First-principles data

Crystal & Symmetry & System & Method & Remark & Result \\
\hline
α-cristobalite SiO2(101) with 4.9 single silanols per nm² & - & reaction O-Hf(NEtMe)3* + HCOOH → O-Hf(NEtMe)2(O2CH)* + HNEtMe (co-reactant's ligand exchange; following O-H* + Hf(NEtMe)4 → O-Hf(NEtMe)3* + HNEtMe; the grafted Hf is bonded to one O and one OH of the surface), 1.63 nm² cell & r²SCAN+rVV10 & this method missed its lab check on barriers; a higher saddle may lie on the way; a lower path may exist; other bonds change too; the saddle may be that of another motion & reverse barrier (from the adsorbed products) 1.47 eV \\
reaction Mo((CH3)3CN)(NH3)* → Mo((CH3)3CNH)(NH2)* on Mo/N-terminated β-Mo2N(001) & - & - & harmonic transition-state theory on r²SCAN+rVV10//rev-vdW-DF2 & the same calculation in rev-vdW-DF2 missed its lab check on barriers & log10 of the forward rate constant in s⁻¹ (200 °C) 0.1; log10 of the forward rate constant in s⁻¹ (300 °C) 2.3; log10 of the forward rate constant in s⁻¹ (400 °C) 3.8 \\
amorphous 2:1:3 indium-gallium-zinc oxide & - & O atom (bonded to 2 Ga and 1 Zn at 1.82 to 2.02 Å), defect-free, melt-quenched sample 1 & r2SCAN meta-GGA & such values missed their lab check; a learned potential made the glass & quadrupole coupling C_Q of ¹⁷O 4.77 MHz; field-gradient asymmetry η 0.41 \\
F on O's site in amorphous InGaZnO4 & - & mean over 5 sites with 1 In + 1 Ga + 1 Zn around the replaced O & HSE06 hybrid DFT & a learned potential made the glass; not checked against measurements; some sites trap no further electrons; some of its traps are shallow in r2SCAN, and may ionise in a larger cell & transition level below conduction band (+1/-1) -0.91 eV \\
wurtzite GaN & P63mc & Ge on Ga's site next to a vacancy of Ga, charge 0, spin 1, about C1 symmetry, nucleus: N with 3 Ga at 1.92 to 1.93 Å, 3.6 Å from the atom with the most spin & PBEsol on HSE06 geometries & - & isotropic ¹⁴N hyperfine coupling a 12.3 MHz; axial ¹⁴N hyperfine coupling b (A∥ = a + 2b) 14.5 MHz; quadrupole coupling eQVzz/h of ¹⁴N 2.36 MHz; net spin on the atom (in its Voronoi cell) 0.642 electrons \\
2×1-reconstructed Si(001), otherwise Cl-terminated & - & reaction BH3(g) → BH2* + H* (dissociative adsorption) at the two atoms of one dimer (bare Si and bare Si), cell cross-section 2.36 nm² parallel to the surface & HSE06-D3(BJ)//r²SCAN+rVV10 & not checked against measurements & reaction energy (from the separated reactants to the product) -2.28 eV \\
gallium monophosphide & - & Al$_\text{i}$ & DD-RSH-CAM & a lower state may be missing; the guest may have taken a host atom's site; this method missed its lab check & transition level above valence band (+3/+1) 0.72 eV; transition level below conduction band (+3/+1) 1.59 eV; transition level above valence band (+1/-1) 2.18 eV; transition level below conduction band (+1/-1) 0.13 eV \\
gaseous ReF4⁺ & - & triplet, cation of: rhenium tetrafluoride & ωB97M-V//ωB97X-D3(BJ) & the singlet is spin-contaminated, so the true gap is probably about twice this & electronic energy of the singlet relative to the triplet 0.32 eV \\